First-principles data

Task: estimate the HSE06 result for In$_4$Al$_2$P$_5$As (P3m1) (+1.6% equibiaxial strain in (0001), other strain components zero).
Answer: theoretical smallest direct gap 1.456 eV, hole mass (harmonic mean over directions) 0.264 m_e, energy relative to the unstrained cell 6.654 meV/atom and mean in-plane stress, positive in tension 2.670 GPa

Q: What does LDA give for NiSb2O6 (Cmmm)?
A: The net moment is 0.23 μB/atom.

Q: What does MS-B86bl give for Sc3GaAl4N8 (Cm) (+2% biaxial strain in the (010) plane, other dimensions held)?
A: The mean electron mass is 0.32 m_e.

Q: What does r2SCAN give for Sr$_2$TiPbO$_6$ (strontium titanium lead oxide) (R-3)?
A: The mean electronic relative permittivity is 5.229, the long-wavelength refractive index (mean over directions) is 2.287 and the birefringence (extraordinary less ordinary index) is -0.029.